- HZO (Pc, No. 7), substitutional Cr on the Hf site (Cr$_{Hf}$), polar orthorhombic phase, Hf and Zr in alternate (001) planes, charge 0, spin 1, about C1 symmetry, nucleus: Cr with 6 O at 1.79 to 2.15 Å, part of the defect and with the most spin: HSE06 ∫(ρ↑ − ρ↓) dV over the atom's Voronoi cell 2.072 electrons, atomic s spin population ρ$_{s}$ (PAW sphere) 0.020 electrons, atomic p spin population ρ$_{p}$ (PAW sphere) 0.019 electrons, N$_{d}$↑ − N$_{d}$↓ in the atom's PAW sphere 2.047 electrons
- zinc-blende gallium arsenide, Si–Zn complex (Si$_{As}$–Zn$_{Ga}$), charge -1, spin 1/2, about C3v symmetry, nucleus: As with 4 Ga at 2.45 to 2.48 Å, 3.95 Å from the atom with the most spin, mean of 3 alike: DD-PBE0 on HSE06 geometries ∫(ρ↑ − ρ↓) dV over the atom's Voronoi cell 0.041 electrons
- hafnium oxide (Pca2$_{1}$, No. 29), N–H complex (N$_{O}$–H$_{i}$), charge -1, spin 1/2, on the O site with 3 Hf at a mean 2.10 Å, about C1 symmetry, nucleus: Hf with 6 O at 2.03 to 2.25 Å and 1 N at 2.17 Å, 3.53 Å from the atom with the most spin: HSE06 (remark: this charge is never the stable one; the electron may be partly the host's own) ∫(ρ↑ − ρ↓) dV over the atom's Voronoi cell 0.004 electrons, N$_{d}$↑ − N$_{d}$↓ in the atom's PAW sphere 0.003 electrons
- diamond cubic Si (Fd-3m), Au on Si's site next to Sn on Si's site, charge +1, spin 1, about C3v symmetry, nucleus: Si with 4 Si at 2.35 to 2.36 Å, 7.72 Å from the atom with the most spin, mean of 6 alike: DD-PBE0 on HSE06 geometries (remark: the ground state is unsure) ∫(ρ↑ − ρ↓) dV over the atom's Voronoi cell 0.014 electrons